Calculated properties

With optB88-vdW//rev-vdW-DF2, we obtain for the reaction Rh(acac)* → Rh* + acac* on Rh(211) (acac: acetylacetonate) (remark: this method puts whole depositions too far uphill) an energy change of the surface reaction, each species adsorbed on its own of 0.01 eV. Calculations on the reaction O-[C6H11]* + Ru(EtCp)2 → O-Ru(EtCp)* + [C6H11]EtCp (Ru(EtCp)2 = bis(ethylcyclopentadienyl)ruthenium) at a full inhibitor layer of 3-hexyne (bound by hexyne + H* → C6H11*; 3.0 per nm²), less one molecule per cell, on hydroxylated m-ZrO2(-111) slab carrying 4.5 bridging OH per nm² (surface cell area 1.33 nm²) with HSE06-D3(BJ)//r2SCAN+rVV10 (remark: not checked against measurements; other bonds change too; the reference layer relaxed to a lower form) yield a ΔEr for forming the adsorbed products from the non-interacting reactants of 1.95 eV. With r2SCAN+rVV10//rev-vdW-DF2, we obtain for splitting of chemisorbed or physisorbed AlH(CH3) into AlH* + CH3* on aluminum-terminated θ-CuAl2(001) (remark: this method puts whole depositions too far uphill) an energy change of the surface reaction, each species adsorbed on its own of 0.21 eV. Calculations on the decomposition of surface-bound MoOF to surface-bound MoO and fluorine adatom on Mo(111) with RPBE//rev-vdW-DF2 (remark: this method puts whole depositions too far uphill) yield an energy change of the surface reaction, each species adsorbed on its own of -0.02 eV.